{"formula": "Ge2P2Te", "case": "two-dimensional crystal, 2L, parallel, top-layer P over bottom-layer Ge", "xc": "PBE+D3(BJ)", "work function [eV]": 4.96}
{"formula": "TaS2", "case": "two-dimensional crystal, parallel bilayer, S-on-S stacking", "xc": "r²SCAN+D3(BJ)", "work function [eV]": 5.12}
{"formula": "Li2MgAg", "sg": "Pmmm", "case": "SL with (m, n) = (3, 3)", "xc": "PBE", "remark": "doubtful: the k-mesh, or the interpolation on it, may be too coarse", "density of states within about 0.4 eV of the Fermi level [states/eV per atom]": 0.325}
{"formula": "CoPdNi", "sg": "P3m1", "xc": "PBEsol", "lattice constant a [Å]": 2.592, "lattice constant c [Å]": 6.198, "density [g/cm³]": 10.31, "mean distance to the nearest neighbour [Å]": 2.471, "mean distance from Pd to its 12 nearest neighbours [Å]": 2.608}